Simulation summary

formula, space group, system, theory, remark, substitution energy [eV]
Cu2ZnSiS2Te2, No. 42, "Cl dopant on a S site (Cl_S), substitution level 1/8", DFT (r2SCAN), -, 0.7
Zr2Ti3NbN6, P3m1, "Hf substituting for Zr (site 1 of 2), 1 in 8", DFT (PBEsol), -, 0.0
ZrPd2Si2, No. 139, "As dopant on a Si site (As_Si), substitution level 1/10", DFT-LDA, doubtful: it includes the strain energy of another functional's geometry, 0.8
LaZnSbS, R-3m, "Ca substituting for La, 1 in 8", hybrid DFT (HSE06), doubtful: it includes the strain energy of another functional's geometry, 1.6
Cu4ZnSn, No. 216, "Cd dopant on a Sn site (Cd_Sn), substitution level 1/4", hybrid DFT (HSE06), doubtful, 0.4
ordered Mg0.125Cd0.125Zn0.75S, No. 111, "Hg dopant on a Zn site (Hg_Zn) (site 1 of 3), substitution level 1/12", DFT (PBEsol), -, 1.3
rock-salt SrO, Fm-3m, "Bi substituting for Sr, 1 in 16", WC, doubtful: it includes the strain energy of another functional's geometry, 5.7
La6RhCo2, No. 162, "Zr dopant on a La site (Zr_La), substitution level 1/18", r2SCAN+rVV10+SOC, doubtful: it includes the strain energy of another functional's geometry, 0.6
HfZrTaS6, -, "Br dopant on a S site (Br_S) (next to 1 Hf and 2 Zr) in a sheet, substitution level 1/18", DFT-LDA, doubtful: it includes the strain energy of another functional's geometry, -0.2
ordered In0.25Ga0.25Al0.5P, No. 121, "Zn dopant on an Al site (Zn_Al), substitution level 1/16", DFT (r2SCAN), -, 1.7
La4Bi2AsN2, No. 12, "In dopant on a Bi site (In_Bi), substitution level 1/6", hybrid DFT (HSE06), doubtful: it includes the strain energy of another functional's geometry, 0.6
La3HfBi5, No. 193, "Ta dopant on a Hf site (Ta_Hf), substitution level 1/4", hybrid DFT (HSE06), -, 1.4
RbLiCrO4, No. 173, "Hg dopant on a Li site (Hg_Li), substitution level 1/6", vdW-DF2, doubtful: it includes the strain energy of another functional's geometry, 5.2
Sn5Ge3Si4, P3m1, "As substituting for Ge (next to 3 Ge and 1 Sn), 1 in 9", DFT (r2SCAN), doubtful, 0.3
CdGa2SnAs4, No. 121, "Bi dopant on a Sn site (Bi_Sn), substitution level 1/5", DFT (r2SCAN), doubtful, 1.3
antiferrodistortive STO, -, "Mo dopant on a Sr site (Mo_Sr), substitution level 1/8", DFT (PBEsol), -, 7.9